We ran LAK on r2SCAN geometries on an In atom (neighbours O at 2.08, 2.15, 2.18 and 2.38 Å; nearest metal Ga at 2.99 Å; 1.13 Å from the defect) with the most spin in its sphere at an O vacancy (charge +1; the missing O was bonded to 2 In and 1 Ga; nearest metals In at 1.1 Å, In at 2.4 Å, Ga at 2.9 Å, Ga at 3.3 Å and Zn at 3.7 Å) in amorphous InGaZnO4 (cooled at 270 K/ps) (remark: a learned potential made the glass; the structure isn't a minimum in HSE06; this form is never the stable one in HSE06) and found that its N$_{s}$↑ − N$_{s}$↓ in the atom's PAW sphere is 0.105 electrons, its p-orbital spin population in the atom's PAW sphere is 0.059 electrons and its net spin of d character in the atom's projector augmented-wave sphere is 0.004 electrons.